DFT-LDA predicts that a 2D sheet of MoSe4W has an electron affinity of 3.9 eV.
GGA-PBEsol gives a sheet of BePTe3 an electron affinity of 4.5 eV.